1. ordered InTe0.5Se0.5, ultrathin sheet, under an in-plane biaxial strain of -1.5%: DFT (LDA) (remark: doubtful) ionization potential 5.53 eV
2. Sn7S2Se5 (C2/m, #12): PET-MAD-S 1.6 (machine-learned potential) enthalpy of formation -0.42 eV atom⁻¹
3. GePb3C3Sn (Pm, #6), -2% (100) biaxial strain: DFT (PBEsol) cell volume per atom 20.2 Å^3/atom
4. NiMn (R-3m): DFT (PBE) average DOS within approximately ±0.2 eV of the Fermi level 1.734 states/eV per atom, mean Fermi speed 2.679 10⁵ m/s, DOS spin polarization near EF 2.62 %
5. Sn2PtS5Se (Cm, #8): PBE+D3(BJ) enthalpy of formation -0.50 eV atom⁻¹
6. Y3InN4 (R-3m, #166), -2.4% strain along [0001], no Poisson relaxation: DFT (LDA) elastic strain energy 8.421 meV per atom, tension-positive uniaxial stress -8.242 GPa
7. K2HfCl6 (Fm-3m): PET-OMat-S+D3(BJ) (machine-learned potential) lowest ω_opt(Γ) (< 0 if imaginary) -42.50 cm^-1
8. Zr4Co7Ge6 (Im-3m, #229), uniaxially strained by +1% along [110]: DFT (PBE) calculated Eg 0.00 eV
9. Sb2Sr2CaFe2O8 (I4/mmm, #139): LDA+U magnetic moment 0.50 μB/atom
10. ordered Ta1.5Nb0.5O5 (Pm, #6), uniaxially strained by +1.5% along [001]: DFT (PBE) distance from O to its farthest first-shell neighbor 2.226 angstrom, avg. transverse strain εT -0.435 %
11. Cu2PbSiO6 (R3), on the lattice of Cu2SnSiO6: DFT (PBEsol) mean nearest-neighbour distance 1.878 angstrom, ⟨dNN⟩ (Pb site, 6-fold coordination) 2.185 angstrom
12. PbSi4C4Sn (P3m1, #156), with the lattice vectors of GeSi4C4Sn: DFT (r2SCAN) average DOS within approximately ±0.2 eV of the Fermi level 0.226 states/eV per atom